Simulation summary

## ScSnO2 (scandium tin oxide) (No. 166), substitutional Mn impurity at the Sn site, substituted fraction x = 1/7
HSE06 results
DOS near E_F (about ±0.4 eV): 0.083 states/eV per atom
degree of spin polarisation around E_F: 5.07 %
net μ_spin per cell: 4.1 Bohr magnetons
largest local magnetic moment (spin contribution): 4.119 Bohr magnetons

## Sc-Rh-Zn compound Sc2RhZn (No. 225), (110) facet, 6.9-Å-thick slab
r2SCAN+rVV10 results
E_surf: 1.61 J/m²

## K4AgAuBr10 (P4mm)
LAK results
remark: doubtful: it includes the strain energy of another functional's geometry
heat of formation: -1.24 eV atom⁻¹

## Ba8Ga3FeSe4 (Cm)
HSE06 results
largest local magnetic moment (spin contribution): 3.135 Bohr magnetons

## Zr5CoPb3 (P63/mcm), Al substituting for Co, 1 in 4
HSE06 results
energy of substitution: -1.04 eV

## ordered Ta1.5Nb1.5Mo (No. 166)
LDA results
DOS near E_F (about ±0.4 eV): 1.128 states/eV per atom

## alpha-UH2O4, neutral O self-interstitial, periodic cell with 56 atoms
r2SCAN results
calculated widest band gap in the vicinity of the Fermi level: 1.935 eV
calculated energy gap between occupied and unoccupied states: 1.935 eV

## VSnGe (vanadium tin germanide) (No. 153)
PET-OMat-S (machine-learned potential) results
isotropic aggregate V_S: 2.885 km s⁻¹
Debye temperature Θ_D from the average sound velocity: 370.0 K

## Cs2NaNbOF5 (No. 107), neutral Cs vacancy defect, periodic cell with 30 atoms
r2SCAN results
remark: doubtful: the average over energy may be far from the value at the Fermi level itself, and can even change the other way
DOS near E_F (about ±0.4 eV): 0.289 states/eV per atom

## SrNiCuSi (R3m)
optPBE-vdW results
DOS near E_F (about ±0.2 eV): 0.467 states/eV per atom
mean magnitude of the group velocity on the Fermi surface: 5.480 10⁵ m/s

## Co-Cu-Ag-Al compound Co2CuAg4Al (No. 99)
r2SCAN results
remark: doubtful: the cell and its end members may not have kept one structure
ΔH_mix relative to Co2Cu5Al (Pmm2) and Co2Ag5Al (Pmm2): 53.98 meV atom⁻¹

## VPt14Ni (P4/mmm), neutral Pt vacancy (site 5 of 5), 32-atom cell, from the pure elements
PET-OMat-S (machine-learned potential) results
ΔE_f: 1.17 eV

## RbAu3Si (rubidium gold silicide) (No. 160), (11-20) facet, 17.0-Å-thick slab
LDA results
remark: doubtful: it includes the strain energy of another functional's geometry
E_surf: 0.73 J/m²

## Pt-Au compound PtAu3 (No. 187), substitutional Pd impurity at the Pt site, substituted fraction x = 1/9
r2SCAN results
unit-cell edge length a: 2.837 angstrom
c-axis length: 9.716 angstrom
mean dopant–neighbour distance over the 12 closest atoms: 2.862 angstrom
change in average atomic volume: -0.022 %

## VInF3 (vanadium indium fluoride) (No. 12), (010) facet, 8.0-Å-thick slab
HSEsol results
ionization energy: 3.89 eV

## Mo2VO6 (molybdenum vanadium oxide) (No. 136)
AM05 results
remark: doubtful: it includes the strain energy of another functional's geometry
heat of formation: -2.09 eV atom⁻¹

## HfZr3Pt4Ga2Bi2 (C2)
PBEsol results
heat of formation: -0.87 eV atom⁻¹

## Ag3PS4 (No. 31), substitutional I impurity at the S site (site 2 of 3), substituted fraction x = 1/16
TASK results
calculated energy gap between occupied and unoccupied states: 0.560 eV

## ZnHfN2 (zinc hafnium nitride) (No. 166), (11-20) facet, 8.3-Å-thick slab
vdW-DF3-opt1 results
remark: doubtful: it includes the strain energy of another functional's geometry
E_surf: 1.56 J/m²

## CaPdPtGe2 (calcium palladium platinum germanide) (No. 119), (100) facet, 8.6-Å-thick slab
PBEsol results
DOS near E_F (about ±0.2 eV): 0.508 states/eV per atom

## Sc-Ag-In compound Sc5Ag4In (No. 123)
HSE06 results
remark: doubtful: it includes the strain energy of another functional's geometry
heat of formation: -0.34 eV atom⁻¹

## BaSn2Te3 (barium tin telluride) (No. 2)
SG4 results
remark: doubtful: it includes the strain energy of another functional's geometry
heat of formation: -0.72 eV atom⁻¹

## Ti-Ir-Pd compound Ti6IrPd (No. 200), neutral Pd vacancy defect, supercell size: 32 atoms, reference: pure elements
PET-OMat-S (machine-learned potential) results
ΔE_f: 3.81 eV

## Hf6PtTe2 (hafnium platinum telluride) (No. 189)
PBEsol results
bulk modulus B_0: 140 GPa